Simulation summary

[r2SCAN-D4/SMD//B3LYP-D4] the aqueous cleavage of the Si-O bond of Si(OH)2F-OH by acid hydrolysis with H3O⁺, 3 further explicit waters, etchant at 1 mol/L, associative path (remark: this method missed its lab check; probably too high, as the hydronium must stay beside the bond): free energy of activation ΔG_act (25 °C, max. rise from reactants or any prior minimum) = 59.9 kJ/mol, log10 k (Eyring, per bond, k in s⁻¹, 25 °C, 1 M etchant) = 2.3
[ωB97M-V/C-PCM//B3LYP-D4] the aqueous cleavage of the Zr-O bond of Zr(OSiH3)2(OH)-OSiH3 (a cluster model of a silicate of Zr) by H3PO4, 3 further explicit waters, etchant at 1 mol/L, a path on which the metal first binds the new group (remark: this method missed its lab check; in ωB97M-V/SMD it lies below a neighboring minimum, so is no barrier from that side; includes the metal's uptake of water; the metal may hold too few waters; forms with a further bridge, which can be much lower, were left out): G(TS2) − G(separated reactants) for H transfer at 25 °C = -65.8 kJ/mol
[DD-PBE0 on HSE06 geometries] wurtzite gallium(III) nitride, interstitial N neighboring a Ge substitutional on Ga, charge +1, spin 1/2, about C1 symmetry, nucleus: Ge with 4 N at 1.80 to 1.88 Å, part of the defect, 2.66 Å from the atom with the most spin (remark: the isotropic part lacks core polarization): a_iso(⁷³Ge) = -20.5 MHz, ⁷³Ge anisotropic hf coupling A_aniso (A∥ = A_iso + 2A_aniso) = -2.54 MHz
[rev-vdW-DF2] dissociation of adsorbed H₂ into 2 adsorbed H on Al-terminated Al₃Ta(110) precovered with C at 10.0 atoms/nm², 1.4 nm² cell (remark: this method missed its lab check on clean surfaces' barriers; the surface itself rearranges; counts from the reactant's rearranged layer; may include a further rebuilding of the surface; a lower path may have been missed): E_TS − E(gas-phase reactant) = 0.33 eV
[optB88-vdW//rev-vdW-DF2] H loss from SiH₃N(CH₃)₂* to give SiH₂N(CH₃)₂* and H* on the Si-terminated (112) facet of tetragonal-phase MoSi₂ already carrying 6.5 Br adatoms per nm², 1.24 nm² cell (remark: the same calculation in rev-vdW-DF2 missed its lab check on clean surfaces' barriers; the surface itself rearranges; the layer rearranges into a higher form than its reference, and a lower one may exist; the layer has a lower arrangement that the search missed): barrier height from the adsorbed reactant to the transition state = 1.03 eV
[rev-vdW-DF2] bare Au(111), ordered monolayer of the carboxylic acid C13H10O2 (R-COOH → RCOO* + ½ H2, R = biphenyl-4-yl), 3.43 molecules per nm², 1 per cell (remark: without the herringbone reconstruction): mean count of surface attachment bonds = 2 per molecule, average O–Au bond length (molecule–surface) = 2.25 Å
[rev-vdW-DF2] Q³ α-cristobalite SiO₂(101) surface (4.9 SiOH nm⁻²), band of the torsion of OH bonded to Si (one mode per cell) at the reacting site after the step O-HfCl3* + MeNH2 → O-HfCl2(NHMe)* + HCl (earlier: HfCl4 binds at O-H and loses Cl as HCl), 1.6 nm² cell (remark: not checked against measurements; the product may have lower forms): per-cell infrared absorption intensity for light polarized normal to the surface = 0.4 km/mol
[HSE06 on r2SCAN+rVV10 geometries] Hf₀.₅Zr₀.₅O₂ in the polar orthorhombic phase (space group Pca2_1, No. 29) with uncompensated V_O on 1.56% of O sites, (001) film at +2% biaxial strain, one quasi-random Hf16Zr16O63 cell, uniform polarization reversal with the polar and spacer layers swapping roles (remark: not checked against measurements; the path passes a structure below both polar states; may be too low, as this method's own top may lie elsewhere): energy barrier for polarization reversal = 19.0 meV per formula unit
[r2SCAN+rVV10] short-circuited TiN(111)/Pca2_1-Hf₀.₅Zr₀.₅O₂(001)/TiN(111) heterostructure with each electrode terminated by its N plane, 8 cation planes thick, ordered alloy, rock-salt TiN strained to fit the film, abrupt single-domain model, polarization counted from cubic fluorite, with 1/2 H added for each outermost cation at its top interface (remark: not checked against measurements; an electrode reconstructed; such voltages were far off in lab checks, mostly with the wrong sign): (φ_n^top − φ_n^bottom)/e at zero displacement field = -0.37 V
[optB88-vdW//rev-vdW-DF2] CH₂OH adsorbate on Ru(101̄5) precovered with ethylcyclopentadienyl at an areal density of 1.8 nm⁻², 1.69 nm² cell (remark: the same calculation in rev-vdW-DF2 missed its lab check on clean surfaces): formation energy E_f with respect to gaseous CH₄, H₂O and H₂ = 0.69 eV
[HSE06 on r2SCAN geometries] a-InZnO (In:Zn = 5:1), O atom (bonded to 3 In and 1 Zn at 1.99 to 2.29 Å), defect-free, quenched sample 4 (remark: such values missed their lab check; a learned potential made the glass; the sign means little, as η is near 1): ¹⁷O quadrupole coupling constant (C_Q) = 2.48 MHz
[LC-ωPBE-D3(BJ)/SMD//B3LYP-D4] aqueous oxidation of the Si-H bond in SiH₃-H by H₂O₂ with NH₃, 3 further explicit waters, etchant at 1 mol/L, its parts already together, multistep oxidation (remark: this method missed its lab check; the change with temperature is unreliable): log10 of the reaction rate per bond in 1/s from the Eyring equation at 80 °C with the preassociated etchant complex at 1 M = -7.7
[r2SCAN+rVV10] a free-standing (111) film of 2 cation layers cut from polar orthorhombic (Pca21) Hf0.5Zr0.5O2, polar axis c, Hf and Zr in alternate planes, with 4 H2O taken up on each face and 1 × (H⁺ taken off on the positive face and H⁺ added on the negative face) per 45 Å² cell (remark: not checked against measurements): surface stress f along the 7.14 Å cell axis (f > 0 for tension) = 0.78 N/m, magnitude of the shear component of the surface stress along the 7.14 Å axis = 0.01 N/m
[r²SCAN] single F-for-O substitution in an amorphous oxide with cation composition In:Ga:Zn = 3:1:2, at an O site originally bonded to Ga at 1.90 Å, In at 2.04 Å, In at 2.20 Å (remark: a learned potential made the glass; not checked against measurements; one site in one model): Fermi level, counted upwards from the conduction band minimum, at which the ion takes two electrons and parts into a neutral O vacancy and a distant ion (charge +1) = 0.87 eV
[LDA] SrZrO₃ perovskite with 2 Gd on Sr sites and 1 strontium vacancy per 8 f.u., lowest arrangement found, stress-free, space group Pm, pseudocubic axes a ≤ b ≤ c (remark: the same calculation in PBEsol on the r2SCAN+rVV10 structure missed its lab check): high-frequency dielectric constant along a = 4.62, high-frequency dielectric constant along b = 4.66, ε_∞ along c = 4.76
[r2SCAN+rVV10] single Cs atom on freestanding GaS monolayer with one S vacancy in the top S layer, where it lands from below: Cs Bader charge = 0.90 e, local magnetic moment on the Cs atom from Hirshfeld partitioning = 0.00 μ_B, total magnetisation = 1 μ_B, r_min(Cs–S) = 3.44 Å
[TASK] Au on Si's site with added H near the interface of SiO2 on Si0.75Ge0.25(001) strained to Si, 3.6 Å into the Si0.75Ge0.25 from interface 1 (remark: one site in one model; not checked against measurements): 0/-1 trap level above the Si₀.₇₅Ge₀.₂₅ valence band edge = 0.20 eV, -1/-2 trap level above the Si₀.₇₅Ge₀.₂₅ valence band edge = 0.73 eV
[transition-state theory on RPBE//r2SCAN+rVV10] Cl-terminated Ge(001)-(2×1), reaction GeH4(g) + Cl* → GeH3* + HCl(g) (exchange with a surface group; the two bonds swap partners) at a surface Ge atom, 2.56 nm² cell (remark: not checked against measurements): log₁₀ of the rate of crossing the barrier from the gas, per free site, in s⁻¹, at p = 1 Torr and T = 300 °C = -15.4, log₁₀ of the rate of crossing the barrier from the gas, per free site, in s⁻¹, at p = 1 Torr and T = 400 °C = -12.6, log₁₀ of the rate of crossing the barrier from the gas, per free site, in s⁻¹, at p = 1 Torr and T = 500 °C = -10.5
[r2SCAN on HSE06 geometries] hexagonal La2O3 (P-3m1), Ni on La's site, charge 0, spin 3/2, about C3v symmetry, nucleus: La with 7 O at 2.36 to 2.77 Å, 3.93 Å from the atom with the most spin, mean of 6 alike (remark: hardly checked against measurements for such a metal; the isotropic part lacks core polarization): ¹³⁹La isotropic hyperfine coupling constant = 8.03 MHz, anisotropic HF constant b of ¹³⁹La (defined by A∥ = a + 2b) = 1.60 MHz
[r²SCAN] In-Ga-Zn oxide (amorphous, 3:2:1 metal atomic ratio), O atom (neighbours In at 2.06 Å (which has 6 O), In at 2.06 Å (6 O), In at 2.13 Å (6 O); 3.76 Å from the defect) at interstitial H (charge -1; as H on metal; nearest metals Ga at 1.5 Å, In at 2.3 Å, Ga at 3.4 Å, Ga at 3.7 Å and Zn at 3.8 Å) (remark: not checked against measurements; a learned potential made the glass; usually not the lowest form at this charge; includes a lasting rearrangement of the glass; without the cell's charged background, about 0.2 eV higher per unit of positive charge; with the core hole its sign may differ): initial-state oxygen 1s core-electron binding energy minus its mean value in the film without defects = -0.87 eV, initial-state ΔBE(O 1s) vs. the same atom without the defect = -0.66 eV
[transition-state theory with Eckart tunneling on ωB97M-V//ωB97X-D3(BJ)] the gas-phase ligand exchange PtCl2(CO)2 + GeH4 → PtHCl(CO)2 + GeH3Cl (remark: not checked against measurements): log10 rate constant (cm3 molecule-1 s-1, 100 °C, high-P limit) = -27.5, log10 rate constant (cm3 molecule-1 s-1, 200 °C, high-P limit) = -24.5, log10 rate constant (cm3 molecule-1 s-1, 300 °C, high-P limit) = -22.5, log10 rate constant (cm3 molecule-1 s-1, 400 °C, high-P limit) = -21.1
[HSE06 on r2SCAN geometries] a-GaZnO (Ga:Zn = 2:1), O atom (bonded to 3 Ga; 2.76 Å from the defect) at an O vacancy holding one H (charge -1; as H on metal; the missing O was bonded to 3 Ga; nearest metals Ga at 1.5 Å, Ga at 1.7 Å, Ga at 2.1 Å, Zn at 3.6 Å and Ga at 3.6 Å) (remark: such values missed their lab check; a learned potential made the glass; metals trap two of the electrons): ¹⁷O quadrupole coupling constant (C_Q) = 5.98 MHz
[RPBE//rev-vdW-DF2] N₂ adsorbed on Al/Cu-terminated θ-CuAl₂(101) (remark: the same calculation in rev-vdW-DF2 missed its lab check): binding energy to the surface (negative if bound) = 0.03 eV, formation energy (reference species: NH₃(g), H₂(g)) = 1.64 eV
[HISS] 4H-carborundum, Si on the C site neighboring a Mg substitutional on Si, on the hexagonal site of Si and the quasi-cubic site of C, net spin 2 μB at charge +2 and 1 μB at charge +1, in a metastable form at charge +2 (remark: it has rearranged away from the named sites; one charge is never the lowest (negative U); such values missed their lab check): E_em^vert (e⁻ capture, initial q = +2) = 1.74 eV, vertical absorption energy for exciting an electron from the defect at charge +1 to the conduction band = 3.31 eV, E_em for hole capture at q = +1 (vertical, if radiative) = 0.37 eV, Franck-Condon photoionization energy for hole release from charge +2 = 1.94 eV